| Crystal | System | Theory | Remark | Binding energy of occupied level 7 counted down from the HOMO, degenerate levels counted once [eV] | Binding energy of occupied level 8 counted down from the HOMO, degenerate levels counted once [eV] | Binding energy of occupied level 9 counted down from the HOMO, degenerate levels counted once [eV] | Binding energy of occupied level 10 counted down from the HOMO, degenerate levels counted once [eV] | Binding energy of occupied level 11 counted down from the HOMO, degenerate levels counted once [eV] | Binding energy of occupied level 12 counted down from the HOMO, degenerate levels counted once [eV] |
|---|---|---|---|---|---|---|---|---|---|
| gaseous Mo(iPrCp)2H | name: hydridobis(isopropylcyclopentadienyl)molybdenum | G0W0@ωB97X-D3(BJ)//ωB97X-D3(BJ) | not checked against measurements | 9.4 | 9.5 | 11.7 | 11.7 | 12.0 | 12.7 |